DFT results

1. tetragonal C2 Ti1 Zr1 [P4/mmm]: DFT-PBE elastic stiffness constant C13 106.7 GPa, elastic stiffness constant C33 478.3 GPa, elastic stiffness constant C44 157.7 GPa, VRH Poisson's ratio 0.209, polycrystalline longitudinal sound velocity 8.817 km s⁻¹, transverse sound velocity vt of the polycrystalline aggregate 5.349 km s⁻¹
2. Ca2TiFeO6 [P4/mmm]: DFT-PBEsol elastic stiffness constant C13 104.8 GPa, elastic stiffness constant C33 357.6 GPa, elastic stiffness constant C44 96.39 GPa, largest local spin magnetic moment μ_spin 2.474 μB, VRH Poisson's ratio 0.259, polycrystalline longitudinal sound velocity 8.645 km s⁻¹
3. trigonal B5 Ga1 P6 [P31m]: DFT-PBE elastic stiffness constant C13 30.25 GPa, elastic stiffness constant C33 378.1 GPa, elastic stiffness constant C44 105.9 GPa
4. tetragonal Cd1 Hg1 I4 [P-4m2]: PBE+D3 elastic stiffness constant C13 10.57 GPa, elastic stiffness constant C33 16.20 GPa, elastic stiffness constant C44 6.93 GPa
5. tetragonal Cd2 Mg1 Se4 Zn1 [I-4]: DFT-PBE elastic stiffness constant C13 40.68 GPa, elastic stiffness constant C33 61.90 GPa, elastic stiffness constant C44 24.61 GPa, VRH Poisson's ratio 0.336, polycrystalline longitudinal sound velocity 3.863 km s⁻¹, transverse sound velocity vt of the polycrystalline aggregate 1.921 km s⁻¹
6. hexagonal Cl2 I1 Na3 [P-6m2]: DFT (LDA) elastic stiffness constant C13 14.43 GPa, elastic stiffness constant C33 57.28 GPa, elastic stiffness constant C44 5.12 GPa
7. rhombohedral As1 I1 Zn2 [R3m]: DFT (LDA) elastic stiffness constant C13 14.67 GPa, elastic stiffness constant C33 55.80 GPa, elastic stiffness constant C44 8.96 GPa
8. tetragonal indium metal [I4/mmm]: PBE+D3(BJ) elastic stiffness constant C13 39.46 GPa, elastic stiffness constant C33 46.18 GPa, elastic stiffness constant C44 12.89 GPa, VRH Poisson's ratio 0.448, polycrystalline longitudinal sound velocity 2.553 km s⁻¹, transverse sound velocity vt of the polycrystalline aggregate 0.781 km s⁻¹ [lab value: C13 41.51 GPa (bct, single crystal, 300 K), C33 44.4 GPa (single crystal, 293 K), C44 6.51 GPa (tetragonal, single crystal), Poisson's ratio 0.441 (body-centered tetragonal, 293 K), longitudinal speed of sound 2.56 km/s (polycrystal, 293 K), transverse speed of sound 0.74 km/s (293 K)]
9. Zr2CB [P4/mmm], on the lattice of Zr2CN: DFT-r2SCAN elastic stiffness constant C13 128.8 GPa, elastic stiffness constant C33 577.3 GPa, elastic stiffness constant C44 120.2 GPa, VRH Poisson's ratio 0.267, polycrystalline longitudinal sound velocity 8.430 km s⁻¹, transverse sound velocity vt of the polycrystalline aggregate 4.755 km s⁻¹
10. trigonal Mg3 S1 Se1 Te1 [P3m1]: PW91 elastic stiffness constant C13 27.74 GPa, elastic stiffness constant C33 72.12 GPa, elastic stiffness constant C44 13.15 GPa, VRH Poisson's ratio 0.335, polycrystalline longitudinal sound velocity 4.566 km s⁻¹, transverse sound velocity vt of the polycrystalline aggregate 2.273 km s⁻¹
11. hexagonal Rh1 W1 [P-6m2]: vdW-DF-C09 elastic stiffness constant C13 200.1 GPa, elastic stiffness constant C33 584.2 GPa, elastic stiffness constant C44 142.0 GPa, VRH Poisson's ratio 0.338, polycrystalline longitudinal sound velocity 5.391 km s⁻¹, transverse sound velocity vt of the polycrystalline aggregate 2.670 km s⁻¹
12. trigonal Al1 Cu1 Ti1 [P3m1]: DFT-PBE elastic stiffness constant C13 69.53 GPa, elastic stiffness constant C33 221.3 GPa, elastic stiffness constant C44 40.27 GPa
13. TlAlSSe [P4/mmm]: DFT-PBE elastic stiffness constant C13 44.92 GPa, elastic stiffness constant C33 52.07 GPa, elastic stiffness constant C44 17.50 GPa, VRH Poisson's ratio 0.366, polycrystalline longitudinal sound velocity 3.459 km s⁻¹, transverse sound velocity vt of the polycrystalline aggregate 1.591 km s⁻¹
14. hexagonal strontium digallide [P6/mmm]: DFT (LDA) elastic stiffness constant C13 23.48 GPa, elastic stiffness constant C33 68.61 GPa, elastic stiffness constant C44 30.99 GPa, VRH Poisson's ratio 0.210, polycrystalline longitudinal sound velocity 4.364 km s⁻¹, transverse sound velocity vt of the polycrystalline aggregate 2.644 km s⁻¹
15. TiSnS4 [I-4]: DFT (LDA) elastic stiffness constant C13 21.27 GPa, elastic stiffness constant C33 46.44 GPa, elastic stiffness constant C44 16.88 GPa
16. SiSn [P63/mmc]: DFT-r2SCAN elastic stiffness constant C13 58.87 GPa, elastic stiffness constant C33 120.4 GPa, elastic stiffness constant C44 29.97 GPa, VRH Poisson's ratio 0.327, polycrystalline longitudinal sound velocity 4.364 km s⁻¹, transverse sound velocity vt of the polycrystalline aggregate 2.212 km s⁻¹
17. tetragonal copper(II) oxide [P42/mmc]: PBE+D3(BJ) elastic stiffness constant C13 131.2 GPa, elastic stiffness constant C33 352.9 GPa, elastic stiffness constant C44 7.79 GPa
18. tetragonal Cd1 Mg1 Te4 Zn2 [P-4m2]: DFT-PBE elastic stiffness constant C13 31.31 GPa, elastic stiffness constant C33 54.22 GPa, elastic stiffness constant C44 21.80 GPa, VRH Poisson's ratio 0.311, polycrystalline longitudinal sound velocity 3.485 km s⁻¹, transverse sound velocity vt of the polycrystalline aggregate 1.825 km s⁻¹
19. trigonal Cl1 I2 K3 [P-3m1]: DFT-PBEsol elastic stiffness constant C13 10.82 GPa, elastic stiffness constant C33 19.67 GPa, elastic stiffness constant C44 11.04 GPa, VRH Poisson's ratio 0.279, polycrystalline longitudinal sound velocity 2.817 km s⁻¹, transverse sound velocity vt of the polycrystalline aggregate 1.559 km s⁻¹
20. rhombohedral Ge1 Mg2 O6 Si1 [R3]: DFT-PBEsol elastic stiffness constant C13 82.10 GPa, elastic stiffness constant C33 317.9 GPa, elastic stiffness constant C44 93.43 GPa, VRH Poisson's ratio 0.254, polycrystalline longitudinal sound velocity 8.784 km s⁻¹, transverse sound velocity vt of the polycrystalline aggregate 5.048 km s⁻¹
21. trigonal Ga1 In3 Se4 [P3m1]: PBE+D3(BJ) elastic stiffness constant C13 11.36 GPa, elastic stiffness constant C33 37.64 GPa, elastic stiffness constant C44 8.53 GPa
22. Cd2BeS2Se [P3m1]: DFT-PBE elastic stiffness constant C13 40.39 GPa, elastic stiffness constant C33 125.2 GPa, elastic stiffness constant C44 17.78 GPa
23. SrCaS2 [R-3m]: DFT (LDA) elastic stiffness constant C13 42.44 GPa, elastic stiffness constant C33 103.9 GPa, elastic stiffness constant C44 51.25 GPa, VRH Poisson's ratio 0.235, polycrystalline longitudinal sound velocity 5.881 km s⁻¹, transverse sound velocity vt of the polycrystalline aggregate 3.460 km s⁻¹
24. SnHgS2 [R3m]: rev-vdW-DF2 elastic stiffness constant C13 21.67 GPa, elastic stiffness constant C33 96.33 GPa, elastic stiffness constant C44 4.57 GPa, VRH Poisson's ratio 0.392